Simulation summary

Formula & Symmetry & Case & Functional & Result \\
\hline
Ni$_{2}$TaSi & Pmc2$_{1}$ & - & r²SCAN & V/N 12 Å³/atom \\
GeIr$_{2}$O$_{6}$ & C2 & without spin polarization & r²SCAN & theoretical band-gap energy 0.0 eV \\
Ca2Mn2As2PH & Cmcm & - & r²SCAN & V/N 20 Å³/atom \\
Rb$_{6}$As$_{2}$TeSe$_{3}$S$_{4}$ & P2$_{1}$/m & - & HSE & V/N 36 Å³/atom \\